Simulation summary

optB88-vdW//rev-vdW-DF2 predicts that the reaction CH2C* → CHC* + H* on Ir(111) precovered with 3.9 N per nm² (1.03 nm² cell) (remark: not checked against measurements) has a ΔrE for separately adsorbed species of 0.93 eV.